the ML MoS2/Re (0001) interface was studied in r2SCAN+rVV10, where its unrelaxed work of separation equals 1.68 J/m², its spacing equals 2.37 Å, its work function of the contact equals 5.06 eV and its change of vacuum level on adding the sheet equals -0.337 eV.
Within r2SCAN+rVV10, monolayer Sb2Te3 on NbS2 is found to have a unrelaxed work of separation of 0.348 J/m², a spacing of 3.21 Å, a work function of the contact of 6.29 eV and a change of vacuum level on adding the sheet of -1.26 eV.